Simulation summary

r2SCAN meta-GGA run on Cd3ZnS3Se (P3m1) (remark: without LO-TO splitting) finished: highest optical phonon frequency at Γ = 322 cm^-1
PET-MAD-S 1.6 (machine-learned potential) run on CdZn3Se2Te2 (Pm), -1.2% biaxial strain in the (010) plane (remark: without LO-TO splitting) finished: highest optical phonon frequency at Γ = 214 cm^-1